Calculated properties

Calculations on In incorporated on the Sn sublattice (In_Sn) (site 2 of 2) in HgZn2Sn3P6 (P-4m2, tetragonal) (on 1 of 6 sublattice sites) with HSE03 yield a calculated maximum gap around the Fermi energy of 0.591 eV and a calculated HOMO-LUMO energy gap ΔEHL of 0.000 eV.
Calculations on the (0001) surface plane of phenacite-type Ge3N4 (t_film = 4.7 Å) with PBE+D3 yield a valence band maximum below the vacuum level of 5.94 eV.
Calculations on the (10-10) surface plane of NaInO2 (R-3m, rhombohedral) (t_film = 3.8 Å) with PBE yield an average nearest-neighbor distance of 2.165 Å, a slab thickness d between the centres of the outermost atoms of 4.045 Å and a shortest interatomic distance of 2.034 Å.
Calculations on Li substituting for Mg (site 1 of 2) in MgZn2O3 (P3m1) (1 in 6) with PBEsol (remark: doubtful) yield a total spin magnetic moment of the cell of 0.024 μ_B and a max. atomic spin moment ms of 0.002 μ_B.
With PET-OMAD-S (machine-learned potential), we obtain for the (100) surface plane of ordered PbS0.5Se0.5 (P4/nmm, tetragonal) (t_film = 8.6 Å) a surface energy per unit area of 0.33 J/m2.
Calculations on the (010) surface plane of TiIrO4 (Cmmm, orthorhombic) (t_film = 6.5 Å) with PET-OMAD-S (machine-learned potential) yield a surface energy per unit area of 0.86 J/m2.
Calculations on a (001) thin film of AuGa (approx. thickness 13 Å, Sn instead of the outermost Ga) with RPBE yield a density of states N(E) averaged over approximately EF ± 0.2 eV of 0.485 states/eV per atom.
With rVV10, we obtain for ordered W0.5Mo0.5O3 (Pm, monoclinic) (remark: without LO-TO splitting) a highest-frequency Γ mode without LO–TO splitting of 1001 cm^-1.